Calculated properties

PaTl2I2Br4 (space group C2/m, No. 12); r2SCAN+rVV10; spontaneous magnetization 0.035 T
W-Cr-Ni-Ir compound WCrNiIr (space group Pmmm, No. 47); r²SCAN; spontaneous magnetization 0.22 T; P(E_F) -10 %